Computed values

crystal & symmetry & case & functional & remark & result \\
\hline
Ir & Fm-3m & pair of carbon interstitials, 108-atom host supercell & RPBE on rescaled r2SCAN geometries & not checked against measurements; may not be converged with the k-mesh & binding energy of the lowest-energy configuration found (positive = attractive) -0.034 eV \\
one Sr atom on a free-standing graphene membrane with a H-terminated nanopore made by removing one six-membered ring, with 6 rim atoms bearing one H each & - & - & r2SCAN+rVV10 & this method missed its lab check & E_sheet + E_free atom − E_sheet+atom at the most stable site 1.23 eV; transition-state energy for penetration relative to the free atom 0.38 eV; energy relative to bulk Sr at its deepest site 0.74 eV; E_f of the penetration transition state (μ_Sr = bulk Sr) 2.36 eV; relative energy of the deepest site (zero: adatom on pristine sheet) 0.02 eV; energy difference between the penetration transition state and an adatom on the pristine sheet, positive if the transition state is higher 1.64 eV \\
Ru single atom + V_Te(top) + V_Te(bottom), same column, in free-standing 1H-MoTe2 monolayer & - & - & RPBE on r2SCAN+rVV10 geometries & the same calculation in r2SCAN+rVV10 missed its lab check & E_sheet + E_free atom − E_sheet+atom at the most stable site 4.72 eV; transition-state energy for penetration relative to the free atom -4.19 eV; relative energy of the deepest site (zero: adatom on pristine sheet) -2.57 eV; energy difference between the penetration transition state and an adatom on the pristine sheet, positive if the transition state is higher -2.04 eV \\
isolated In atom on suspended pristine graphene & - & - & rev-vdW-DF2 on r2SCAN+rVV10 geometries & the same calculation in r2SCAN+rVV10 missed its lab check; may not be converged & E_sheet + E_free atom − E_sheet+atom at the most stable site 0.94 eV; transition-state energy for penetration relative to the free atom 10.91 eV \\